Calculated properties

1. TiTa$_{2}$NbCo$_{8}$ (R3m, #160): r2SCAN+rVV10 net spin moment 0.92 μB/atom